First-principles data

Calculations on K2Cu2MnBr6 (space group C2/m) with r²SCAN+U+rVV10 shifted to the HSE06 gap yield a long-wavelength refractive index of 1.88, an electronic contribution to the dielectric constant of 3.55, a refractive index at a wavelength of 589 nm of 1.95, a zero-frequency electronic birefringence Δn(0) of 0.066, a 589 nm birefringence of 0.071 and an Abbe number of 18. With r²SCAN+rVV10 shifted to the HSE06 gap, we obtain for C3H5N2O4PZn (space group P21/c) a long-wavelength refractive index of 1.63, an electronic contribution to the dielectric constant of 2.67, a refractive index at a wavelength of 589 nm of 1.65, a zero-frequency electronic birefringence Δn(0) of 0.104, a 589 nm birefringence of 0.112 and an Abbe number of 47. With r²SCAN+rVV10 shifted to the HSE06 gap, we obtain for C10H10BrNS (space group P-1, no. 2) a long-wavelength refractive index of 1.85, an electronic contribution to the dielectric constant of 3.44, a refractive index at a wavelength of 589 nm of 1.92, a zero-frequency electronic birefringence Δn(0) of 0.400, a 589 nm birefringence of 0.459 and an Abbe number of 18. Calculations on Fr4O5Te (space group I4, no. 79) with r²SCAN+rVV10 shifted to the HSE06 gap yield a long-wavelength refractive index of 1.84, an electronic contribution to the dielectric constant of 3.39, a refractive index at a wavelength of 589 nm of 1.88, a zero-frequency electronic birefringence Δn(0) of 0.059, a 589 nm birefringence of 0.071 and an Abbe number of 31. With r²SCAN+rVV10 shifted to the HSE06 gap, we obtain for erbium trichloride (ErCl3) (space group C2/m, no. 12) a long-wavelength refractive index of 1.74, an electronic contribution to the dielectric constant of 3.01, a refractive index at a wavelength of 589 nm of 1.76, a zero-frequency electronic birefringence Δn(0) of 0.028, a 589 nm birefringence of 0.030 and an Abbe number of 40. With r²SCAN shifted to the HSE06 gap, we obtain for LiSrRhF6 (space group P312, no. 149) a long-wavelength refractive index of 1.53, an electronic contribution to the dielectric constant of 2.35, a refractive index at a wavelength of 589 nm of 1.55, a zero-frequency electronic birefringence Δn(0) of 0.006, a 589 nm birefringence of 0.006 and an Abbe number of 60. With r²SCAN shifted to the HSE06 gap, we obtain for La4Cu3MoO12 (space group P21/m) a long-wavelength refractive index of 2.05, an electronic contribution to the dielectric constant of 4.19, a refractive index at a wavelength of 589 nm of 2.13, a zero-frequency electronic birefringence Δn(0) of 0.038, a 589 nm birefringence of 0.061 and an Abbe number of 15. Calculations on C20H28CuNa2O26 (space group C2/m, no. 12) with r²SCAN+rVV10 shifted to the HSE06 gap yield a long-wavelength refractive index of 1.61, an electronic contribution to the dielectric constant of 2.61, a refractive index at a wavelength of 589 nm of 1.64, a zero-frequency electronic birefringence Δn(0) of 0.281, a 589 nm birefringence of 0.299 and an Abbe number of 38. With r²SCAN shifted to the HSE06 gap, we obtain for K4RhO5 (space group I4, no. 79) a long-wavelength refractive index of 2.09, an electronic contribution to the dielectric constant of 4.37, a refractive index at a wavelength of 589 nm of 2.52, a zero-frequency electronic birefringence Δn(0) of 0.336, a 589 nm birefringence of 0.697 and an absorption threshold for vertical transitions at α = 1 μm⁻¹ of 2.20 eV. Calculations on Ag3NbO4 (space group C2/c, no. 15) with r²SCAN shifted to the HSE06 gap yield a long-wavelength refractive index of 2.25, an electronic contribution to the dielectric constant of 5.05, a refractive index at a wavelength of 589 nm of 2.39, a zero-frequency electronic birefringence Δn(0) of 0.076, a 589 nm birefringence of 0.146 and an absorption threshold for vertical transitions at α = 1 μm⁻¹ of 2.61 eV. Calculations on Fr3Ca2Cl7 (space group I4/mmm, no. 139) with r²SCAN+rVV10 shifted to the HSE06 gap yield a long-wavelength refractive index of 1.66, an electronic contribution to the dielectric constant of 2.77, a refractive index at a wavelength of 589 nm of 1.68, a zero-frequency electronic birefringence Δn(0) of 0.004, a 589 nm birefringence of 0.004 and an Abbe number of 48. With r²SCAN+rVV10 shifted to the HSE06 gap, we obtain for C3H4Cl2CuN2S (space group P2_1/c, no. 14) a long-wavelength refractive index of 1.86, an electronic contribution to the dielectric constant of 3.44, a refractive index at a wavelength of 589 nm of 1.90, a zero-frequency electronic birefringence Δn(0) of 0.173, a 589 nm birefringence of 0.184 and an Abbe number of 26.